DFT results

amorphous SiO2 with 4.1 Si-CH3 per nm², C atom (in C5H8O2; bonded to O and 3 C; C-O 1.42 Å, C-C 1.49 to 1.52 Å) of reacted acetylacetone (enol) (turned into C6H11O2 (with CH3 from the slab, on Si)), coverage 0.69 per nm² / r2SCAN+rVV10 (remark: one small patch, and a learned potential made the glass; other products may be lower) / height z (z = 0 at the top heavy atom of the adsorbate-free surface): 0.9 Å
clean C54-TiSi₂(001), reaction HfCl4 → HfCl3* + Cl* at a full inhibitor layer of aniline (bound by aniline → C6H6N* + H*; 4.5 per nm²), less one molecule per cell,, 1.57 nm² periodic slab, gas held at 10 Pa / transition-state theory on rev-vdW-DF2//r2SCAN+rVV10 (remark: not checked against measurements; from a constrained structure, not a true saddle; the inhibitors move aside, over an unknown barrier; the product can fall back, so it assumes a further step that takes 1 s; the slab has a lower form; the top may be a constrained point on the way into the layer; with estimated vibrations) / log10 of the site-normalised net rate (s⁻¹) at 150 °C, parallel reactions not considered: -9.6 / log10 of the site-normalised net rate (s⁻¹) at 250 °C, parallel reactions not considered: -10.4 / log10 of the site-normalised net rate (s⁻¹) at 350 °C, parallel reactions not considered: -10.9
gas-phase unimolecular decomposition of the WO₂S cation to WOS + O⁺ / ωB97M-V//ωB97X-D3(BJ) (remark: not checked against measurements; a ground state's spin is unsure; spin-contaminated) / E_diss at 0 K: 10.44 eV
bare monoclinic ZrO2(-111), etch step CH3Cl(g) → CH3 (on 1 O) + Cl (on 1 Zr) (CH3Cl breaking its C-Cl bond), 1.33 nm² cell / HSE06-D3(BJ)//r2SCAN+rVV10 (remark: not checked against measurements) / intrinsic activation energy (relative to the adsorbed reactant): 1.52 eV / transition state energy with respect to the separated reactants: 0.74 eV / activation energy of the reverse reaction: 2.34 eV / E_a,overall (largest rise from any state to a later one): 1.52 eV
amorphous In-Ga-Zn oxide (In:Ga:Zn = 4:1:1), H atom (neighbours In at 1.83 Å (which has 5 O), In at 2.01 Å (5 O); nearest O at 2.30 and 2.54 Å) at interstitial H (charge -1; as H on metal; nearest metals In at 1.8 Å, In at 2.0 Å, In at 2.9 Å, In at 3.0 Å and Ga at 3.0 Å) / r2SCAN (remark: such values missed their lab check, which had only other elements; a learned potential made the glass; usually not the lowest form at this charge) / ²H QCC (C_Q): 0.041 MHz / EFG asymmetry parameter η: 0.52
clean W(100) surface, one impact of a neutral 8 eV He atom, normal impact, aim point at in-plane distances of 1.21 and 1.58 Å from two outermost-layer W atoms, sample at 0 K, depths referenced to the topmost host atom, negative outward / r2SCAN molecular dynamics (remark: one trajectory, not a mean) / depth of the impinging particle after 0.7 fs of simulation time: -3.27 Å / depth of the impinging particle after 4 fs of simulation time: -2.62 Å / depth of the impinging particle after 7.4 fs of simulation time: -1.97 Å / depth of the impinging particle after 10.9 fs of simulation time: -1.33 Å / depth of the impinging particle after 16.1 fs of simulation time: -0.61 Å / depth of the impinging particle after 20.4 fs of simulation time: -0.45 Å
isolated neutral S–Cl atom pair, lowest unrestricted SCF solution located / scalar-relativistic r2SCAN / excess of α over β electrons at an interatomic distance of 1 Å: 1 / excess of α over β electrons at an interatomic distance of 1.1 Å: 1 / excess of α over β electrons at an interatomic distance of 1.2 Å: 1 / excess of α over β electrons at an interatomic distance of 1.3 Å: 1 / excess of α over β electrons at an interatomic distance of 1.4 Å: 1 / excess of α over β electrons at an interatomic distance of 1.5 Å: 1
gaseous Rh(OMe)2, name: dimethoxorhodium / ωB97M-V//ωB97X-D3(BJ) / Rh 4d character of the orbital vacated on vertical ionization: 78 % / Rh 5s character of the orbital vacated on vertical ionization: 9 % / O 2p character of the orbital vacated on vertical ionization: 6 % / √⟨r²⟩ of the orbital emptied upon vertical ionization: 1.2 Å
rhombohedral ZnInGaO₄ (space group R3m, #160), Sb_Zn, modeled as ordered, 1 x 10^20 defects per cm^3 of charge +1, ignoring phonon scattering by free carriers, mean over all directions / r2SCAN + T-matrix and Boltzmann transport (remark: this method missed its lab check on dopants that give free carriers; the real, disordered material conducts heat much less well) / lattice thermal conductivity κ_L at room temperature in the mass-only approximation for defect scattering: 22.2 W m-1 K-1
decomposition of adsorbed Ru(CH₂CHCHCH₂)(CO)₂ to adsorbed Ru(CH₂CHCHCH₂)(CO) and adsorbed CO on the Ru(0001) surface / harmonic transition-state theory on rev-vdW-DF2 (remark: this method missed its lab check on barriers) / log10 of the forward rate coefficient in s⁻¹ at 200 °C: 8.6 / log10 of the forward rate coefficient in s⁻¹ at 300 °C: 9.4 / log10 of the forward rate coefficient in s⁻¹ at 400 °C: 9.9 / log10(k_rev/s⁻¹) at 300 °C, per site at unit coverages: 5.3
gaseous TiO(OH)⁻, triplet, anion of: hydroxooxotitanium / ωB97X-D3(BJ) (remark: a ground state's spin is unsure) / shortest central atom–ligand distance d(Ti–O): 1.662 Å / maximum centre-to-ligand Ti–O distance: 1.931 Å / bond angle ∠(O–Ti–O): 126 deg
wz-GaN with a cation-site Sc concentration of 8.33%, (0001) film, 0% biaxial strain, one Ga₄₄Sc₄N₄₈ SQS / r2SCAN+rVV10 (remark: not checked against measurements) / open-circuit LA velocity along c, v_L^D: 7.86 km/s